Calculated properties

Q: What does DD-PBE0 on HSE06 geometries give for Cu in an interstitial position in quartz (SiO2) (P3221, No. 154) (charge +2, spin 1/2, about C1 symmetry, nucleus: O with 2 Si at 1.63 to 1.66 Å, 2.44 Å from the atom with the most spin)?
A: The isotropic ¹⁷O hyperfine coupling a is -7.75 MHz, the axial ¹⁷O hyperfine coupling b (A∥ = a + 2b) is -1.99 MHz, the quadrupole coupling eQVzz/h of ¹⁷O is -4.89 MHz and the net spin on the atom (in its Voronoi cell) is 0.007 electrons.